hafnium copper germanide (Hf<sub>2</sub>CuGe<sub>2</sub>) (space group C2/m), (001) surface plane, d<sub>slab</sub> = 8.6 Å by DFT (PBEsol) => calculated band-gap energy 0.0 eV
potassium gadolinium telluride (KGdTe<sub>2</sub>) (space group R-3m) by DD-r2SCANH => maximum site-projected spin moment 7.078 μ_B
Sc<sub>5</sub>Au<sub>4</sub>In intermetallic (space group P4/mmm), neutral scandium vacancy (site 1 of 3), supercell of 40 atoms by DFT (PBEsol) => DOS within ~0.4 eV of E<sub>F</sub> 0.822 states/eV per atom
C<sub>4</sub>HgMnN<sub>4</sub>S<sub>4</sub> (space group P1), neutral carbon-on-nitrogen antisite, supercell of 28 atoms by r2SCAN+rVV10 => total spin magnetic moment of the cell 9 μ_B, maximum site-projected spin moment 4.120 μ_B
Ti2Ta2NbRu5 (space group P4/mmm), (110) surface, 8.6 Å film by DFT (r2SCAN) => surface energy per unit area 2.6 J m-2
CsCl-type CaHg (110) surface, d<sub>slab</sub> = 15.8 Å by WC => DOS within ~0.2 eV of E<sub>F</sub> 0.655 states/eV per atom
manganese platinum germanide (MnPtGe) (space group P-6m2), (11-20) surface plane, d<sub>slab</sub> = 10.6 Å by DFT-LDA => DOS within ~0.2 eV of E<sub>F</sub> 0.609 states/eV per atom, spin polarization near the Fermi level -27.84 %, maximum site-projected spin moment 3.438 μ_B
barium vanadium phosphide (BaV<sub>2</sub>P<sub>2</sub>) (space group I4/mmm), arsenic at the phosphorus position, substituted fraction x = 1/10 by DFT-LDA (remark: doubtful: it includes the strain energy of another functional's geometry) => substitution energy 0.5 eV
Hf3S3Se2Te (space group Cm) by r2SCAN-L (remark: doubtful: it includes the strain energy of another functional's geometry) => formation energy from the elements -1.5 eV atom⁻¹
gold(I) chloride (space group I4<sub>1</sub>/amd), lead at the gold position, substituted fraction x = 1/16 by DFT (r2SCAN) (remark: doubtful: two programs disagree under PBEsol) => relative change in volume per atom 2.598 %
calcium vanadium oxide (CaVO<sub>3</sub>), slab cut parallel to the (100) plane, ≈8-Å-thick layer by DFT (PBEsol) => lattice parameter along the a axis 5.266 Å, lattice parameter b 7.466 Å, average nearest-neighbour interatomic distance 1.924 Å, z<sub>max</sub> − z<sub>min</sub> of the atomic positions 7.296 Å
WMo3S3Te5 (space group Pm) by r2SCAN+rVV10+SOC (remark: doubtful: it includes the strain energy of another functional's geometry) => formation energy from the elements -0.5 eV atom⁻¹